[TiOF(OH)3]²⁻, H⁺/[TiF(OH)4]²⁻ couple in aqueous solution
functional: r2SCAN-D4/SMD//B3LYP-D4 with 12 explicit outer waters
remark: the method's mean absolute error on like measurements is 0.30 V
standard electrode potential relative to the standard hydrogen electrode (SHE): -1.13 V

adsorbate-free Ir (111) facet, Cl atom (bonded to In, and to Ir of the surface; one of 2 alike) of intact adsorbed InCl3, 0.98 nm⁻² coverage
functional: r2SCAN+rVV10
remark: at best metastable, as a reacted form is lower
Cl–In bond length: 2.61 Å
distance from adsorbate Cl to the bonded surface Ir atom: 2.42 Å
height above the topmost non-hydrogen atom of the adsorbate-free surface: 2.5 Å